A sheet of NiSe in P4/nmm (2 layers) was studied in optB86b-vdW, where its work function Φ equals 5.1 eV.